Simulation summary

[r2SCAN meta-GGA] BaCaCoNNa (Imma) (remark: doubtful: the cell and its end members may not have kept one structure): energy relative to the composition-weighted average of Ba2CoNaN and Ca2CoNaN in their P4/mmm forms = 51.83 meV atom⁻¹
[HSE06 hybrid DFT] Al9Ru2Y3 (Immm), neutral aluminum on the yttrium site (17-fold site), 28 atoms per supercell (remark: doubtful: the average over energy may be far from the value at the Fermi level itself, and can even change the other way): N(E) within ~0.4 eV of EF = 0.304 states/eV per atom